[SevenNet-0 (machine-learned potential)] KBrF4 (I4/mcm), neutral F interstitial, 24-atom cell, from the pure elements (remark: doubtful: it relaxed to a cell whose proportions differ from the given one's by over 8%): formation energy = -0.3 eV